According to r2SCAN+rVV10, carbon disulfide (CS₂) in No. 60 (remark: doubtful) has an electron band mass of 1.63 m₀.